First-principles data

Ca3Ge4 [P63/m], As on Ge's site, site 12i at 0.09 0.35 0.1, in the growth that favours it most by r²SCAN with HSE06 band edges → formation energy with the Fermi level at midgap 0.56 eV
TaWIr6 [No. 187], (10-10) surface plane, terminated by 2 Ir over TaIr and, on the other side, terminated by 2 Ir over WIr by r2SCAN → γ_avg 3.07 J m-2, mean surface stress (f_xx + f_yy)/2 (tension positive) 3.3 N/m
Cu2MgSiS4 [No. 121], Mg antisite on the Si site (Mg_Si), in the growth that favours it most by r²SCAN with HSE06 band edges (remark: further charges may be stable) → energy of formation for net charge -2 with the electron chemical potential at the VBM 4.21 eV
orthorhombic calcium stannate, Al dopant on a Sn site (Al_Sn) by r²SCAN with HSE06 band edges → no. of unpaired e⁻ (charge +3) 0.00, no. of unpaired e⁻ (charge +2) 1, no. of unpaired e⁻ (charge 0) 1, no. of unpaired e⁻ (charge -1) 0.00
Zn2TaN3 [No. 36], Zn antisite on the N site (Zn_N), site 4a at 0 0.35 0.86 by DD-RSH-CAM (remark: further charges may be stable) → acceptor level (0/-1) above E_v 2.97 eV, acceptor level (0/-1) below E_c 1.07 eV, double acceptor level (-1/-2) above E_v 3.85 eV, double acceptor level (-1/-2) below E_c 0.20 eV
BaNb2O6 [Pbam], (120) surface, ending in half a plane of BaO2 over O, from the bulk band edges by r2SCAN → CBM depth below vacuum 2.90 eV
SrYBS4 [P21/m], (010) surface, ending in S over SrYBS2, from the bulk band edges by r2SCAN → CBM depth below vacuum 3.74 eV
double perovskite tricalcium tungstate, Nb dopant on a W site (Nb_W) by r²SCAN with HSE06 band edges (remark: further charges may be stable) → transition level (+1/-1) above E_v 1.10 eV, transition level (+1/-1) below E_c 3.57 eV
SbSe2 [No. 12], Br dopant on a Se site (Br_Se), site 4i at 0.35 0 0.4 by r²SCAN+rVV10 with HSE06 band edges (remark: further charges may be stable) → transition level (+1/-1) above E_v 1.14 eV, transition level (+1/-1) below E_c 0.07 eV
Ba2CaUO6 [C2/m], self-trapped electron by r2SCAN → polaron stabilization energy 0.79 eV, level position below the CBM 1.58 eV, strain energy of the distorted lattice 0.79 eV
IGZO [No. 10], vacancy–Al defect pair (V_O–Al_Ga), an ordered alloy by r2SCAN → E_b (energy released on pairing) for Al_Ga^{0} + V_O^{+2} -> (Al_Ga-V_O)^{+2} 0.08 eV, E_b (energy released on pairing) for Al_Ga^{0} + V_O^{0} -> (Al_Ga-V_O)^{0} 0.08 eV
titanium niobium oxide [No. 8] by r2SCAN → calculated electronic band gap 2.52 eV
Bi2Te2O5(TeO3)2 [P21/c], (001) surface, ending in O over half a plane of Te4O2 and O by r2SCAN → mean of the two principal surface stresses (tension positive) 0.3 N/m
Ti3V2O9 [C2/c], (11-4) surface, ending in 2 O (out of Ti2O9) over Ti2O7 (out of Ti2O9) and Ti2V4 by r²SCAN+U → site-projected magnetic moment of the outermost V atoms 1.43 μB
HfS0.75Se2.25 [No. 11], statistically disordered mixed crystal by HSE06 → calculated electronic band gap 1.21 eV
YCo2Al10 [Cmcm], (110) surface, ending in 3 Al over 2 Al and, on the other side, ending in 2 Al over Al by r2SCAN → γ_avg 1.42 J m-2, mean surface stress (f_xx + f_yy)/2 (tension positive) 2.6 N/m
Ti8CN4 [No. 166], (0001) surface plane, terminated by half a plane of C over 4 Ti by r2SCAN → γ_surf 2.88 J m-2
Sr2Rh5B4 [No. 69], (111) surface plane, terminated by Rh over Sr and, on the other side, terminated by Sr over B by r2SCAN → γ_avg 1.72 J m-2, mean surface stress (f_xx + f_yy)/2 (tension positive) 1.5 N/m
NiCu [P63/mmc], (0001) surface, ending in Ni over Cu and, on the other side, ending in Cu over Ni by r2SCAN → γ_avg 1.84 J m-2, mean surface stress (f_xx + f_yy)/2 (tension positive) 2.1 N/m
BaPr2Sc2O7 [No. 136], Zr dopant on a Pr site (Zr_Pr), in the growth that favours it most by r²SCAN with HSE06 band edges → energy of formation for net charge +1 with the electron chemical potential at the VBM -2.98 eV, energy of formation for net charge 0 with the electron chemical potential at the VBM 1.80 eV, energy of formation for net charge -1 with the electron chemical potential at the VBM 6.80 eV
gamma-tricalcium phosphate, F dopant on an O site (F_O), site 6c at 0 0 0.32, in the growth that favours it most by r²SCAN with HSE06 band edges → energy of formation for net charge +1 with the electron chemical potential at the VBM -1.42 eV, energy of formation for net charge 0 with the electron chemical potential at the VBM 4.27 eV, energy of formation for net charge -1 with the electron chemical potential at the VBM 8.59 eV
PX-phase lead titanate, (100) surface plane, terminated by Pb (out of PbO) over O, O, O (out of PbO) and PbTi by r2SCAN → γ_surf 0.54 J m-2
Zr2TaC2 [No. 15], (010) surface plane, terminated by half a plane of Zr over half a plane of Zr and ZrC2 by r2SCAN → γ_surf 2.56 J m-2
gadolinium vanadate [No. 88], (110) surface plane, terminated by half a plane of O over half a plane of O and GdV by r2SCAN → calculated electronic band gap of the surface 2.79 eV